Computed values

Formula; Case; Theory; Remark; Ground-state IAO charge of Si [e]
4H-SiC(11-20)/SiO2 interface structure; "Si atom (bonded to 2 O at 1.64 Å, 1 C at 2.01 Å and 1 Si at 2.48 Å; 1.6 Å from the defect's centre; 1.3 Å into the amorphous SiO2 from the interface) at an O vacancy (charge 0; 1.7 Å into the amorphous SiO2 from the interface) in a stack"; HSE06 hybrid DFT; one small model of the interface; 1.24